## monoclinic Al3AsSe3 [Cm]
r2SCAN meta-GGA results
RI for light linearly polarised in the direction θ = 25° (from z), φ = 0° (from x): 2.448
RI for light linearly polarised in the direction θ = 65° (from z), φ = 180° (from x): 2.466
refractive index for polarisation parallel to the b-axis: 2.475

## Mn3WO6 [R-3]
r²SCAN+U results
average phonon frequency of the Mn atoms: 188 cm^-1
average phonon frequency of the W atoms: 176 cm^-1
average phonon frequency of the O atoms: 413 cm^-1